When CdGeAs2 (110) with a MgSiAs2 (110) overlayer is calculated with r2SCAN+rVV10 (remark: this method missed its lab check), the valence band step from CdGeAs2 to MgSiAs2 is -0.60 eV and the conduction band step from CdGeAs2 to MgSiAs2 is 0.73 eV.

When NdMg2 (110)/ZnGa2O4 (110) is calculated with r2SCAN+rVV10 with HSE06 band edges (remark: this method failed a lab check: a barrier's change between two metals on one substrate; 4f levels left out), the Ec − EF at the interface is 0.37 eV and the EF − Ev at the interface is 4.05 eV.

When the Ta5B6/3C-SiC (100) contact is calculated with DFT-r2SCAN, the specific interfacial energy is 1.81 J/m^2.

We ran DFT-r2SCAN on a film of amorphous In0.6Sc0.4O1.5 on GaN (remark: a learned potential made the glass) and found that its mass density of the insulator is 5.444 g/cm^3 and its relative permittivity of the insulating film at optical frequencies is 4.160.

When CuInS2 (103) with a CuGaSe2 (103) overlayer, fit 3 is calculated with r2SCAN+rVV10 with dielectric-dependent hybrid r2SCAN band edges (remark: not checked against measurements), the valence band step from CuInS2 to CuGaSe2 is 0.20 eV and the conduction band step from CuInS2 to CuGaSe2 is 0.36 eV.

When the Hf2Si/Si (110) contact, with As segregated at the interface is calculated with DFT-r2SCAN, the specific interfacial energy is 0.91 J/m^2.

When WSe2 (0001) with a Cu2CdGeSe4 (001) overlayer is calculated with r2SCAN+rVV10 with HSE06 band edges, the valence band step from WSe2 to Cu2CdGeSe4 is 0.21 eV and the conduction band step from WSe2 to Cu2CdGeSe4 is -0.37 eV.

When a film of amorphous HfO2 on Si3Ge is calculated with dielectric-dependent PBE0 (remark: a learned potential made the glass; this method failed its lab check), the calculated band gap of the dielectric is 6.232 eV.

We ran DFT-r2SCAN on S replacing Ge or Si at the interface of SiO2 grown on Si0.75Ge0.25(001) (0.83×10¹⁴ cm⁻²) (remark: another sort of site lies lower; an idealized interface; this method failed its lab check) and found that its interfacial segregation energy relative to bulk Si0.75Ge0.25 is -0.43 eV and its ΔV_dopant (electron energy, SiO2 − Si0.75Ge0.25) is -0.31 eV.

We ran r2SCAN+rVV10 on the ZrB2 (0001)/V2O5 (001) interface and found that its shortest nearest-neighbour distance across the interface is 2.05 angstrom and its interfacial dipole is -2.41 eV.

We ran r2SCAN+rVV10 with HSE06 band edges on YAg (110)/Ge2Sb2Te5 (0001) (remark: this method failed a lab check: a barrier's change between two metals on one substrate) and found that its Ec − EF at the interface is -0.21 eV and its EF − Ev at the interface is 0.54 eV.

We ran r2SCAN+rVV10 with HSE06 band edges on CaMg2As2 (0001) with a Sn2S3 (001) overlayer and found that its valence band step from CaMg2As2 to Sn2S3 is -0.79 eV and its conduction band step from CaMg2As2 to Sn2S3 is -1.40 eV.

We ran r2SCAN with hybrid band edges on a film of amorphous La0.7Si0.3O1.41N0.16 on GaN (remark: a learned potential made the glass) and found that its valence band discontinuity (barrier for holes) is 0.202 eV.

When the AuSn (0001)/RuP2 (010) interface is calculated with r2SCAN+rVV10, the shortest nearest-neighbour distance across the interface is 2.38 angstrom and the interfacial dipole is -0.89 eV.

When amorphous SiO2/largely crystalline HfO2 with an oxide layer of 75% Ac and 25% Lu is calculated with r2SCAN with HSE06's opening (remark: a learned potential made the glass), the calculated slab bandgap is 4.730 eV.

We ran r2SCAN+rVV10 on the NbIr3 (111)/TiO2 (101) [P4_2/mnm] interface (remark: this method failed a lab check: work of separation) and found that its work per unit area to separate the interface into two free surfaces is 2.26 J/m^2.